DFT-PBEsol run on hexagonal AgAuIn₄ (P6̄m2, no. 187), superlattice, 3/3 stacking (remark: doubtful: the k-mesh, or the interpolation on it, may be too coarse) finished: average DOS within approximately ±0.4 eV of the Fermi level = 0.308 states/eV per atom
DFT-r2SCAN run on Ag2CuNi (Cmmm), 1 + 1 superlattice finished: average DOS within approximately ±0.4 eV of the Fermi level = 0.621 states/eV per atom